r2SCAN+rVV10 run on BaSrTi2O6(100) [perovskite (110)] with a SrF2(110) overlayer finished: work of separation (WoS) = 0.760 J/m2, minimum interfacial distance = 2.42 angstrom, interface dipole = -1.42 eV
r2SCAN+rVV10 run on Co2MnGa(110) with a bcc W(110) overlayer finished: work of separation (WoS) = 5.26 J/m2, minimum interfacial distance = 2.45 angstrom, contact potential difference Φ(W) − Φ(Co2MnGa) = -0.0215 eV
r2SCAN+rVV10 run on BaTe3(100) with a CaF2(111) overlayer finished: work of separation (WoS) = 0.201 J/m2, minimum interfacial distance = 2.57 angstrom, interface dipole = -0.736 eV
r2SCAN+rVV10 run on I4/mmm Hf3Te2(001) on Fm-3m HfC(100) finished: work of separation (WoS) = 0.540 J/m2, minimum interfacial distance = 3.40 angstrom, contact potential difference Φ(Hf3Te2) − Φ(HfC) = 0.0601 eV
r2SCAN+rVV10 run on Ta2Se3(10-1) with a RuAl(110) overlayer finished: work of separation (WoS) = 1.56 J/m2, minimum interfacial distance = 2.38 angstrom, contact potential difference Φ(RuAl) − Φ(Ta2Se3) = 0.238 eV
r2SCAN+rVV10 run on Ba2ZnSb2(010) with a Sb2Te2Se(0001) overlayer finished: work of separation (WoS) = 0.489 J/m2, minimum interfacial distance = 3.51 angstrom, interface dipole = 1.10 eV
r2SCAN+rVV10 run on NbAs2(20-1) with a Mg(0001) overlayer finished: work of separation (WoS) = 1.98 J/m2, minimum interfacial distance = 2.57 angstrom, contact potential difference Φ(Mg) − Φ(NbAs2) = -1.18 eV
r2SCAN+rVV10 run on FeAs2(010) with a TiO2(101) [I4_1/amd] overlayer finished: work of separation (WoS) = 0.716 J/m2, minimum interfacial distance = 2.15 angstrom, interface dipole = 0.469 eV